{"formula": "Ca2Mg12Sn7", "sg": "P-6", "case": "temperature: 300, mass of: Ca, mass: 173.0", "xc": "Boltzmann equation in PET-MAD, on a structure that the potential relaxed and DFT didn't, with Ca's mass set to 173", "coherence fraction κ_C/κ_L at 300 K (MLIP, BTE, one element's mass changed) [%]": 24, "four-phonon scattering fraction for heat-carrying phonons at 300 K (BTE, MLIP, one element's mass changed) [%]": 8, "Λ_50 at 300 K (phonon BTE, MLIP, mass of one element changed) [nm]": 10.4, "a-axis phonon thermal conductivity κ_ph at T = 300 K (Boltzmann transport, machine-learned force field, one element's mass artificially changed) [W/(m·K)]": 0.54, "BTE-calculated LTC along the b axis at 300 K using a machine-learned force field with one element assigned a different mass [W/(m·K)]": 0.54, "c-axis κ_L at 300 K (MLIP, phonon BTE, one element's mass modified) [W/(m·K)]": 1.03}
{"formula": "Sr2LuSbO6", "sg": "P21/c", "case": "temperature: 300, mass of: Sb, mass: 209.0", "xc": "Boltzmann equation in PET-MAD, on a structure that the potential relaxed and DFT didn't, with Sb's mass set to 209", "coherence fraction κ_C/κ_L at 300 K (MLIP, BTE, one element's mass changed) [%]": 9, "four-phonon scattering fraction for heat-carrying phonons at 300 K (BTE, MLIP, one element's mass changed) [%]": 4, "Λ_50 at 300 K (phonon BTE, MLIP, mass of one element changed) [nm]": 27.0}